Simulation summary

β-Ga2O3 (C2/m), K atom occupying a Ga lattice site, +1 charge state, spin-3/2, at the Ga site with 4 O neighbors at an average distance of 1.84 Å, near-C1 symmetry | PBEsol on HSE06 geometries (remark: a lower, rearranged state exists) | spin population summed over all Ga atoms -0.04 electrons | spin population summed over all K atoms 0.05 electrons | spin population summed over all O atoms 2.98 electrons
wurtzite GaN (P63mc), Mn atom occupying a Ga lattice site adjacent to a P atom occupying a N lattice site, q = +2, S = 1, approx. C3v | DD-PBE0 on HSE06 geometries | spin population summed over all Ga atoms 0.10 electrons | spin population summed over all Mn atoms 2.19 electrons | spin population summed over all N atoms -0.19 electrons | spin population summed over all P atoms -0.09 electrons